Simulation summary

We ran r2SCAN meta-GGA on a regular Al-O bond near the interface of amorphous Al2O3 on amorphous InGaZnO4 (0.3 Å into the amorphous InGaZnO4 from interface 1, total charge 0, reaction: among the atoms of Al-O + H2, a step that breaks In-O, Zn-O, Zn-O and H-H and forms Zn-O, Zn-H, Zn-O and O-H) (remark: one path at one site in one model; a more direct path may be much lower; not checked against measurements) and found that its transition-state energy relative to the isolated neutral site and gas-phase H2 is 2.15 eV.